| Formula | Case | Theory | Remark | Initial-state O 1s binding-energy shift (relative to its element's mean in the defect-free film) [eV] | Initial-state O 1s binding-energy shift (relative to the same atom without the defect) [eV] |
|---|---|---|---|---|---|
| amorphous InGaZnO4 quenched at 3 K/ps | O atom (bonded to 2 Ga and 1 Zn; 3.08 Å from the defect) at an O vacancy (charge +2; the missing O was bonded to 1 In, 2 Ga and 1 Zn; nearest metals In at 2.2 Å, Zn at 2.4 Å, Ga at 2.5 Å, Ga at 2.8 Å and In at 3.1 Å) | DFT-r2SCAN | not checked against measurements; a learned potential made the glass; without the cell's charged background, about 0.2 eV higher per unit of positive charge; with the core hole its sign may differ | 0.42 | 0.04 |